We ran r2SCAN meta-GGA on Ba2InGaO5 (Cm, no. 8) (+0.5% biaxial strain in the (001) plane) and found that its hole conductivity effective mass (directional harmonic mean) is 3.456 m0, its total energy per atom referenced to zero strain is 0.319 meV atom⁻¹ and its mean in-plane stress (negative in compression) is 0.754 GPa.
When Mn2SnSe4 (I-42m) is calculated with r2SCAN meta-GGA (remark: doubtful), the hole conductivity effective mass (directional harmonic mean) is 1.227 m0.